DFT results

AlGa2Ni (space group P21/m), neutral Al vacancy, 24 atoms/cell
functional: PBEsol
density of electronic states g(E) within roughly 0.4 eV on either side of the Fermi level: 0.324 states/eV per atom

Cd2Zn2Se3Te (space group R3m), (11-20) surface, 8.4 Å film
functional: HISS+SOC
IP: 6.22 eV

Co2Fe7 (10-10) surface (space group P-3m1), 10.3 Å slab
functional: LDA
net magnetization: 2.32 μ_B/atom

AuRuNb (100) surface (space group Cmcm), 4.6 Å slab
functional: vdW-DF
electron work function: 4.08 eV

Ni4TaP2 (001) surface (space group P42/mnm), 5.2 Å slab
functional: r2SCAN
electron work function: 4.76 eV

Cu3Pt (space group Pm-3m), Sb at the Cu position, sublattice concentration 1/24
functional: r2SCAN+SOC
density of electronic states g(E) within roughly 0.4 eV on either side of the Fermi level: 0.316 states/eV per atom

Hf4Se (100) surface (space group I-42d), 4.1 Å slab
functional: r2SCAN
mean distance to the closest neighbouring atom: 2.688 angstrom
distance between the top and bottom atomic planes of the slab: 2.916 angstrom
shortest nearest-neighbor distance: 2.659 angstrom

In3Cu2Y3 (10-10) surface (space group P-62m), 19.4 Å slab
functional: HSE06
electron work function: 3.43 eV

GaZnTiZr (100) surface (space group I-4m2), 4.1 Å slab
functional: HSE06
electron work function: 3.67 eV

La6GeSe5 (space group C2/m), (010) surface, 19.3 Å film
functional: HSE06
remark: doubtful: it includes the strain energy of another functional's geometry
surface energy per unit area: 0.80 J/m^2

Heusler AlCo2Ta (110) surface, 6.2 Å slab
functional: r2SCAN
surface energy per unit area: 2.76 J/m^2

MgHf2C (space group R-3m), (11-20) surface, 8.1 Å film
functional: PBEsol
surface energy per unit area: 2.24 J/m^2

TiSe5 (space group Cmcm)
functional: rSCAN
calculated highest occupied to lowest unoccupied eigenvalue gap: 0.000 eV

CuBS2 (space group I-42d), In at the B position, sublattice concentration 1/8
functional: PBEsol
substitutional energy: 0.75 eV

In2PSb (space group P-1), As substituting for P (6-fold site), 1 in 9
functional: SevenNet-l3i5 (machine-learned potential)
substitutional energy: -0.09 eV

Sn3InMg12 (space group P4/mmm), neutral Sn-on-Mg antisite defect (site 3 of 5), 32-atom cell, μi = μi(pure element)
functional: PBEsol
E_f: 0.10 eV

BiRuSb (010) surface (space group P21/c), 10.2 Å slab
functional: r2SCAN
mean distance to the closest neighbouring atom: 2.623 angstrom
distance between the top and bottom atomic planes of the slab: 8.995 angstrom
shortest nearest-neighbor distance: 2.504 angstrom

Ni9Al2Ga (space group P4/mmm)
functional: TASK
net magnetization: 0.23 μ_B/atom

BaNaBO3 (space group C2/m), H at the O position (site 1 of 2), sublattice concentration 1/24
functional: r2SCAN
total spin magnetic moment of the cell: 1 Bohr magnetons
highest spin magnetic moment among all atomic sites: 0.080 Bohr magnetons

Al4Ca (100) surface (space group I4/mmm), 10.7 Å slab
functional: r2SCAN
mean distance to the closest neighbouring atom: 2.744 angstrom
distance between the top and bottom atomic planes of the slab: 8.994 angstrom
shortest nearest-neighbor distance: 2.542 angstrom

Ge10Si5C (space group P1), neutral Si vacancy (site 3 of 5), 32 atoms/cell
functional: r2SCAN
average displacement of first-nearest-neighbor atoms away from the defect site: -0.161 angstrom
maximum atomic displacement in the host lattice: 0.390 angstrom

Ag3Pt2Y3 (space group P-62m)
functional: r2SCAN
volume: 21.8 Å3/atom

IrAsTe (space group P21/c)
functional: LDA
remark: doubtful: it includes the strain energy of another functional's geometry
ΔHf: -0.44 eV/atom

IrZr6Sb2 (space group P31m), neutral Sb-on-Zr antisite defect (14-fold site), 27-atom cell, μi = μi(pure element)
functional: HSE06
remark: doubtful: it includes the strain energy of another functional's geometry
E_f: 0.82 eV